First-principles data

* V$_{2}$ZrTaW$_{4}$Si$_{4}$ (Amm2): optB86b-vdW (remark: doubtful: it includes the strain energy of another functional's geometry) E$_{f}$ -0.32 eV atom⁻¹